DFT results

| Compound | Space group | Theory | Number of electrons in occupied 6s states per Tl atom | Band center ε_6s − E_VBM of occupied Tl states [eV] | Number of electrons in occupied 6p states per Tl atom | Number of electrons in occupied 5d states per Lu atom | Number of electrons in occupied 4f states per Lu atom | Band center ε_4f − E_VBM of occupied Lu states [eV] |
|---|---|---|---|---|---|---|---|---|
| TlLuNb6Cl18 | #146 | r²SCAN | 2.0 | -5.33 | 0.6 | 1.7 | 14 | -5.28 |